First-principles data

When CaSnTa₂O₇ in Imma is calculated with DFT-PBEsol (remark: doubtful: the cell and its end members may not have kept one structure), the enthalpy of mixing ΔH_mix from the Fd3̄m end members Ca₂Ta₂O₇ and Sn₂Ta₂O₇ is -5.823 meV per atom.

We ran PBE0 on CaSn₃Ta₄O₁₄ in R3̄m (remark: doubtful: it includes the strain energy of another functional's geometry) and found that its enthalpy of mixing ΔH_mix from the Fd3̄m end members Ca₂Ta₂O₇ and Sn₂Ta₂O₇ is -3.576 meV per atom.

We ran SCAN on Ca₃SnTa₄O₁₄ in R3̄m (remark: doubtful: it includes the strain energy of another functional's geometry) and found that its enthalpy of mixing ΔH_mix from the Fd3̄m end members Ca₂Ta₂O₇ and Sn₂Ta₂O₇ is -3.574 meV per atom.